Calculated properties

compound & functional & inverse range of the dielectric screening [Å⁻¹] \\
\hline
famatinite-type In$_{0.25}$Ga$_{0.75}$P & a fit to the RPA's screening (on r2SCAN's bands) & 1.23 \\